First-principles data

1. ordered InP₀.₄As₀.₂Sb₀.₄ in Cm, neutral In-on-P antisite defect, 30-site supercell, all Δμ = 0 relative to the elemental phases: PET-OMAD-S (machine-learned potential) defect formation enthalpy ΔH_f 1.85 eV
2. Cs2NaNbOF5 in I4mm, neutral Cs vacancy, 30-atom cell, from the pure elements: PET-MAD-S 1.6 (machine-learned potential) defect formation enthalpy ΔH_f 1.47 eV
3. SnPt4S10 in C2/m, neutral S vacancy (site 4 of 5), 30-atom cell, from the pure elements: rVV10 defect formation enthalpy ΔH_f 2.05 eV
4. Ti6InBi in Pm-3, neutral In vacancy, 32-atom cell, from the pure elements: GGA-PBEsol defect formation enthalpy ΔH_f 3.89 eV
5. HfTi₂VSi₈ in P1, neutral Si-site vacancy (next to 2 Hf, 2 Si and 4 Ti), 36-site supercell, all Δμ = 0 relative to the elemental phases: HSE (remark: doubtful: it includes the strain energy of another functional's geometry) defect formation enthalpy ΔH_f 0.74 eV
6. In2SeS in Imm2, neutral H interstitial, 32-atom cell, from the pure elements: PET-OMAD-S+D3(BJ) (machine-learned potential) defect formation enthalpy ΔH_f 0.78 eV
7. HfAlC₂ in P4/mmm, neutral C-site vacancy (next to 4 Al and 2 Hf), 32-site supercell, all Δμ = 0 relative to the elemental phases: PET-OMAD-S (machine-learned potential) defect formation enthalpy ΔH_f -2.76 eV
8. Zr₂GaN in P6₃/mmc, neutral Ga-site vacancy, 32-site supercell, all Δμ = 0 relative to the elemental phases: r²SCAN (remark: doubtful) defect formation enthalpy ΔH_f 2.71 eV
9. ordered Cd₀.₅Hg₀.₂₅Zn₀.₂₅S in P1, neutral F interstitial defect, 32-site supercell, all Δμ = 0 relative to the elemental phases: HSE (remark: doubtful: it includes the strain energy of another functional's geometry) defect formation enthalpy ΔH_f -0.82 eV
10. Sc₂CoSi₂ in C2/m, neutral Sc-site vacancy (10-fold site), 30-site supercell, all Δμ = 0 relative to the elemental phases: PET-OMat-S (machine-learned potential) defect formation enthalpy ΔH_f 3.39 eV
11. La₂Pt₃AgGe₄ in P4̄m2, neutral Ge-on-Pt antisite defect (5-fold site), 30-site supercell, all Δμ = 0 relative to the elemental phases: r²SCAN defect formation enthalpy ΔH_f 1.72 eV
12. ordered W₀.₅Mo₁.₅CuAl₅ in Cmmm, neutral W-on-Mo antisite defect (next to 12 Al), 32-site supercell, all Δμ = 0 relative to the elemental phases: GGA-PBEsol defect formation enthalpy ΔH_f 0.56 eV
13. MgY₃Cu₈ in Cm, neutral Y-site vacancy (next to 12 Cu, 1 Mg and 3 Y), 36-site supercell, all Δμ = 0 relative to the elemental phases: vdW-DF2 (remark: doubtful: it includes the strain energy of another functional's geometry) defect formation enthalpy ΔH_f -0.25 eV
14. In₂GaP₂As in Pm, neutral P-site vacancy (site 2 of 4), 24-site supercell, all Δμ = 0 relative to the elemental phases: WC (remark: doubtful: it includes the strain energy of another functional's geometry) defect formation enthalpy ΔH_f 2.46 eV
15. AgRhSnS₄ in Imma, neutral S-on-Rh antisite defect, 28-site supercell, all Δμ = 0 relative to the elemental phases: rSCAN (remark: doubtful: it includes the strain energy of another functional's geometry) defect formation enthalpy ΔH_f 4.30 eV
16. HfZrRuRh in F4̄3m, neutral Hf-site vacancy, 32-site supercell, all Δμ = 0 relative to the elemental phases: GGA-PBEsol defect formation enthalpy ΔH_f 2.53 eV
17. FeRh₄CuGa₂ in P4/mmm, neutral Rh-site vacancy, 32-site supercell, all Δμ = 0 relative to the elemental phases: GGA-PBEsol defect formation enthalpy ΔH_f 1.42 eV
18. RhAl₆Ge₂ in P31m, neutral Ge-site vacancy, 54-site supercell, all Δμ = 0 relative to the elemental phases: GGA-PBEsol (remark: doubtful) defect formation enthalpy ΔH_f 1.17 eV
19. MnFe₂Ni in I4/mmm, neutral Fe-on-Ni antisite defect, 36-site supercell, all Δμ = 0 relative to the elemental phases: GGA-PBEsol (remark: doubtful) defect formation enthalpy ΔH_f 0.19 eV
20. LiTi3O6 in R3, neutral Li-on-Ti antisite (site 3 of 3), 40-atom cell, from the pure elements: PET-OMat-S (machine-learned potential) defect formation enthalpy ΔH_f 0.19 eV
21. Ba₄Bi₂S in C2/m, neutral S self-interstitial, 28-site supercell, all Δμ = 0 relative to the elemental phases: GGA-PBEsol defect formation enthalpy ΔH_f -1.78 eV
22. Ga₆P₃As₂Sb in Cm, neutral Ga-site vacancy (site 1 of 6), 36-site supercell, all Δμ = 0 relative to the elemental phases: GGA-PBEsol (remark: doubtful) defect formation enthalpy ΔH_f 3.24 eV
23. Y2ScZn in P4mm, neutral C interstitial, 32-atom cell, from the pure elements: r²SCAN defect formation enthalpy ΔH_f -1.44 eV
24. Fe₇Pt in Im3̄m, neutral Fe-site vacancy (next to 6 Fe and 2 Pt), Pt-rich environment, 32 atoms per supercell: GAM (remark: doubtful: it includes the strain energy of another functional's geometry) defect formation enthalpy ΔH_f 2.51 eV